| compound | symmetry | case | theory | remark | result |
|---|---|---|---|---|---|
| a (100) superlattice of rutile TiO2 and GeO2 | - | 1 and 3 cation planes in turn, stress-free, space group P2/m | DD-PBE0 on r2SCAN+rVV10 geometries | not checked against measurements | calculated band gap 3.31 eV |
| polar orthorhombic (Pca21) Hf0.5Zr0.5O2 with Zn on 3.12% of the cation sites and compensating vacancies on 1.56% of the O sites | - | stress-free, one quasi-random Zr16Hf15ZnO63 cell | DFT-PBEsol | not checked against measurements | lattice constant a 5.236 Å; lattice constant b 5.033 Å; lattice constant c 5.069 Å |
| MgCu2-type SrAl2 | Fd-3m | crystal structure from r2SCAN | LAK + Boltzmann transport with a constant mean free path | the same calculation in r2SCAN missed its lab check | ordinary weak-field Hall coefficient at 295 K (negative if electron-like) 4.00 ×10⁻¹⁰ m³/C |
| tetragonal polymorph of ZrO2 (P42/nmc) | - | coherent with the (001) plane of the polar phase at -3% biaxial strain, in its own most stable orientation | HSE06 on r2SCAN+rVV10 geometries | not checked against measurements | highest filled level relative to the polar Pca21 film's (aligned at the anions) -0.13 eV; lowest empty level relative to the polar Pca21 film's (aligned at the anions) 0.16 eV |
| alpha-Al2O3 | R-3c | Zn on Al's site, in its lowest form at each charge | HSEsol | not checked against measurements | relaxation volume (charge 0) 3.9 Å³ |
| diamond cubic Si | Fd-3m | S_Si-F_i, charge +1, atom: F with 1 Si at 1.62 Å, part of the defect | r2SCAN ΔSCF | such values missed their lab check, which had only other elements; one k-point can split like atoms by about 0.3 eV | core-level F 1s binding-energy shift (relative to interstitial F at charge +1) -2.09 eV; initial-state part of the F 1s shift (relative to interstitial F at charge +1) -2.23 eV; final-state (screening) part of the F 1s shift (relative to interstitial F at charge +1) 0.14 eV |
| interstitial N at the Σ3 (112)[1-10] symmetric tilt grain boundary in L12 Al3Sc | - | GB solute coverage = 0.61 atoms nm⁻² | RPBE | not checked against measurements | segregation energy from the same sort of site in bulk Al3Sc (negative if bound) (most stable site) -0.84 eV |
| rock salt GaN with Zn on 4.17% of the cation sites and Nb on 2.08% of the cation sites | - | stress-free, one quasi-random Ga45Zn2NbN48 cell | DFT-r2SCAN | the same calculation in r2SCAN+rVV10 missed its lab check | energy relative to the wurtzite phase 888.1 meV per formula unit |
| rhombohedral InGaZnO4 (R3m) with Ge substituting for 11.1% of the Ga (1.4×10²¹ dopants per cm³) | - | Ga and Zn ordered into separate layers, periodic impurities in the neutral charge state, lattice vectors from r2SCAN before doping, SOC off | DFT-r2SCAN | not checked against measurements | dopant scattering potential for electrons (rms matrix element times cell volume, between states 0.73 Å⁻¹ apart and 1.51 eV from the band edge) 53 eV Å³ |
| thermal (plasma-free) ALD of Ru on Ru(0001), RuH2(PF3)4 + CH3CH(CH3)OH chemistry | - | doses: 10 Pa for 2 s then 100 Pa for 10 s, with 5 s purges | a mean-field microkinetic model on optB88-vdW//rev-vdW-DF2 (worse than guessing on published processes) | this model missed its lab check; unlimited, CVD-like growth from an endless supply of gas | net Ru growth per cycle (300 °C) 0.30 atoms/nm² |
| amorphous InGaZnO4 of low density (5.53 g/cm³) | - | In atom (bonded to 5 O and 1 H; to 6 O without the defect; 2.24 Å from the defect) at an O vacancy holding one H (charge +1; as H on metal; the missing O was bonded to 2 In, 1 Ga and 1 Zn; nearest metals Ga at 1.8 Å, In at 2.2 Å, In at 2.6 Å, Zn at 3.6 Å and Zn at 3.7 Å) | HSE06 on r2SCAN geometries | such values missed their lab check, which had only other elements; a learned potential made the glass; includes a lasting rearrangement of the glass | quadrupole coupling C_Q of ¹¹⁵In 109 MHz |
| hydroxylated α-cristobalite SiO2(101) (single silanols, 4.9 OH/nm²) | - | band of the bend of OH bonded to Si (mixed with the motion of the slab's own bonds; Si-O stretch of OH bonded to Si; the higher in wavenumber of 2 such; 5 modes per cell) at the reacting site before the step O-H* + MoOCl4 → O-MoOCl3* + HCl, simulation cell of 1.6 nm² | r2SCAN+rVV10 | - | share of the named motion in the band 74 % |
| the Σ29 (423)[11-2] symmetric tilt grain boundary in rock-salt TiN | - | - | DFT-r2SCAN | not checked against measurements | work of separation 3.20 J/m² |
| an isolated pair of neutral Cl and Hf atoms | - | lowest electronic state found, relative to the separate atoms | scalar-relativistic r2SCAN | not checked against measurements; lacks spin-orbit coupling, which matters here | interaction energy (1 Å apart) 128.9 eV; interaction energy (1.1 Å apart) 83.28 eV; interaction energy (1.2 Å apart) 54.38 eV; interaction energy (1.3 Å apart) 34.38 eV; interaction energy (1.4 Å apart) 21.03 eV; interaction energy (1.5 Å apart) 11.97 eV |
| near-interface Si dangling bond with two O and one Si back-bonds at SiO2 on Si(110) | - | 1.4 Å into the amorphous SiO2 from interface 1, total charge 0, reaction: Si• + H2O → Si-OH + H | r2SCAN+rVV10 | one path at one site in one model; the released atom ends up bonded, not free; an end point may not be fully relaxed; the path dips below its start; not checked against measurements | reaction energy (final less initial state) -0.61 eV |
| the gas-phase reaction CH3NHCH2CH2N(CH3)CH3 → CH3NHCHCH2 + HN(CH3)2 | - | - | ωB97M(2)//PBE0-D3(BJ) | not checked against measurements | reaction enthalpy at 298 K 49.9 kJ/mol |
| monoclinic HfO2 | - | Ta_Hf, charge 0, spin 1/2, about C1 symmetry, nucleus: Hf with 7 O at 2.04 to 2.24 Å, 3.42 Å from the atom with the most spin | DD-PBE0 on HSE06 geometries | - | net spin on the atom (in its Voronoi cell) 0.009 electrons |
| the reaction SiH4* → SiH3* + H* on Ni/Si-terminated NiSi(111) precovered with 1.9 (Cp) per nm² | - | 1.54 nm² cell | rev-vdW-DF2 | this method missed its lab check on clean surfaces' barriers; the surface itself rearranges; the clean surface's cell may differ in width; the clean surface's value is doubtful; it binds differently on the clean surface | energy of the transition state less that on the clean surface, both relative to the gas -0.17 eV |
| Ti at the Σ7(111) twist GB in fcc Cu | - | A = 1.16 nm² per solute | RPBE | only its sign in r2SCAN was checked against measurements | Rice-Wang change in the work of separation per solute atom (negative if embrittling) (solute at its most stable site on either fracture surface) 0.00 eV |
| an interstitial O2 molecule in amorphous In-Ga-Zn oxide (In:Ga:Zn = 1:3:6) | - | at a site beside a void where it rests at charge 0 as a triplet O2 molecule, with O bonded to no metal, and O bonded to no metal, Fermi level at the conduction band minimum, against O2 gas | DFT-r2SCAN | a learned potential made the glass; not checked against measurements, and a related check on crystals missed; without dispersion; one site in one model | formation energy (charge 0) -0.14 eV; formation energy (charge -1) -0.49 eV; formation energy (charge -2) -0.91 eV |
| cubic GaAs | - | Ga_As, charge +1, spin 3/2, about Td symmetry, nucleus: Ga with 4 As at 2.45 to 2.47 Å, 6.21 Å from the atom with the most spin, mean of 12 alike | DD-PBE0 on HSE06 geometries | the ground state is unsure | net spin on the atom (in its Voronoi cell) 0.019 electrons |
| gas-phase ligand-exchange reaction MoCl5 + BH3 → MoHCl4 + BH2Cl | - | - | r2SCAN-D4//ωB97X-D3(BJ) | not checked against measurements | reaction enthalpy at 298 K -32.8 kJ/mol |
| β-Ga2O3 | - | V_Ga-H_i, charge -1, spin 1/2, on the Ga site with 4 O at a mean 1.84 Å, about Cs symmetry, nucleus: Ga with 6 O at 1.92 to 2.09 Å, 1.98 Å from the atom with the most spin, mean of 2 alike | DD-PBE0 on HSE06 geometries | - | quadrupole coupling eQVzz/h of ⁶⁹Ga 11.6 MHz; net spin on the atom (in its Voronoi cell) -0.007 electrons |
| the gas-phase ion-pair formation e⁻ + SiMe3F → SiMe3⁺ + F⁻ + e⁻ | - | - | PBE0-D3(BJ)//ωB97X-D3(BJ) | not checked against measurements | thermochemical threshold energy at 0 K 9.62 eV |